When Mo$_{3}$Ta$_{5}$ [#123] is calculated with HSE06, the electronic density of states near the Fermi level (within about 0.4 eV) is 0.781 states/eV per atom.
We ran r2SCAN+D3(BJ)-ATM on C$_{7}$H$_{5}$NO$_{5}$ [#2] (ε$_{biax}$ = +1.5% in the (001) plane, all other strains zero) and found that its average electron effective mass is 3.74 m_0.
When Pb$_{4}$SbAsBr$_{2}$ [#119] (ε$_{biax}$ = +4.5% in the (001) plane, all other strains zero) is calculated with PBEsol, the total energy per atom referenced to zero strain is 36.88 meV per atom and the mean in-plane stress (negative in compression) is 3.776 GPa.
When Fe4IrCoSi2 [P-4m2] is calculated with HSE06 (remark: doubtful: it includes the strain energy of another functional's geometry), the heat of formation is -0.34 eV atom⁻¹.
When C$_{9}$H$_{7}$N$_{3}$OS [#2] is calculated with HSE06+D3, the calculated smallest valence-to-conduction band gap at the same k-point is 3.237 eV and the reciprocal of the direction-averaged inverse hole effective mass is 3.951 m_0.
We ran HSE06+D3 on CuAs2O6 [P-1] (-2.4% uniaxial strain along [010], other dimensions held) and found that its nearest-neighbor distance averaged over all atoms is 1.729 angstrom, its shortest bond length from Cu to its first coordination sphere is 1.883 angstrom and its distance from Cu to its farthest first-shell neighbor is 1.986 angstrom.
We ran SOGGA on RhCo3Al4 [P4/mmm] (+0.75% uniaxial strain along [001]) and found that its V/N is 11.7 A^3/atom.
When Ga$_{4}$CdSb$_{4}$Se [#160] is calculated with PET-MAD-S 1.6 (machine-learned potential), the bulk modulus K is 48 GPa.